Computed values

crystal & symmetry & system & functional & result \\
\hline
Ge$_3$Ga$_2$Te$_6$ & R-3m & - & TASK & D(E) averaged from about 0.4 eV below to about 0.4 eV above E$_F$ 0.298 states/eV per atom \\
PuGe2 & C2/c & +1.5% uniaxial strain along [001] & r²SCAN & D(E) averaged from about 0.4 eV below to about 0.4 eV above E$_F$ 1.003 states/eV per atom; highest spin magnetic moment among all atomic sites 5.078 μ_B; energy relative to the unstrained structure 1.010 meV/atom; stress along the uniaxial loading direction (positive for tension) 0.954 GPa \\
C12H12Br4CuN2 & P-1 & - & r²SCAN+D3(BJ) & D(E) averaged from about 0.4 eV below to about 0.4 eV above E$_F$ 0.086 states/eV per atom \\
FeRuN4 & P21212 & - & r²SCAN & D(E) averaged from about 0.4 eV below to about 0.4 eV above E$_F$ 0.575 states/eV per atom \\
TiHfZrTaSe$_8$ & Cm & at 2 GPa & rev-vdW-DF2 & D(E) averaged from about 0.4 eV below to about 0.4 eV above E$_F$ 0.362 states/eV per atom \\
NbW$_3$S$_7$Se & P3m1 & at 2 GPa & rev-vdW-DF2 & D(E) averaged from about 0.4 eV below to about 0.4 eV above E$_F$ 0.218 states/eV per atom \\
Zr$_3$As$_4$ & I-43d & - & PBEsol & D(E) averaged from about 0.4 eV below to about 0.4 eV above E$_F$ 0.269 states/eV per atom \\
AuPd$_5$Sn$_6$ & P-3m1 & - & TPSS & D(E) averaged from about 0.4 eV below to about 0.4 eV above E$_F$ 0.408 states/eV per atom \\
VPtAl & P6$_3$/mmc & no spin & LDA & D(E) averaged from about 0.4 eV below to about 0.4 eV above E$_F$ 1.042 states/eV per atom; total energy referenced to the ferromagnetically initialised calculation -0.02 meV per V atom \\
InNbF$_5$ & Imma & - & vdW-DF-cx & D(E) averaged from about 0.4 eV below to about 0.4 eV above E$_F$ 0.436 states/eV per atom \\
La6SbBi5 & C2/m & -1.5% uniaxial strain along [100] & r²SCAN & D(E) averaged from about 0.4 eV below to about 0.4 eV above E$_F$ 0.122 states/eV per atom; energy relative to the unstrained structure 1.694 meV/atom; stress along the uniaxial loading direction (positive for tension) -0.954 GPa \\
TaNbMn & Imma & no spin & PBEsol & D(E) averaged from about 0.4 eV below to about 0.4 eV above E$_F$ 1.080 states/eV per atom; energy difference ΔE with respect to the ferromagnetically initialised state 9.22 meV per Mn atom \\